Mo3V(0 1 0) (Immm), 10.9 Å slab
functional: r2SCAN+SOC
density of states within about 0.2 eV of the Fermi level: 0.760 states/eV per atom

Al6CoCu3Ni2 (Cmmm), neutral Ni-on-Cu antisite (next to 8 Al, 3 Cu and 3 Ni), supercell size: 24 atoms
functional: HSE06
density of states within about 0.4 eV of the Fermi level: 0.223 states/eV per atom
spin polarisation near the Fermi level: -12.06 %
net spin moment of the cell: 2.709 μB
largest spin moment on one atom: 1.401 μB

PdSnZr (Pnma)
functional: rev-vdW-DF2
remark: doubtful: it includes the strain energy of another functional's geometry
formation energy: -0.56 eV per atom

Ag2Mg2Sn2Sr(10-10) (R-3m), 5.4 Å slab
functional: PBEsol
density of states within about 0.2 eV of the Fermi level: 0.352 states/eV per atom